Simulation summary

When Zr4AuInN2 (P-6m2) is calculated with r2SCAN meta-GGA, the reflectance (450 nm) is 50 %, the reflectance (550 nm) is 49 %, the reflectance (633 nm) is 57 % and the reflectance (650 nm) is 58 %.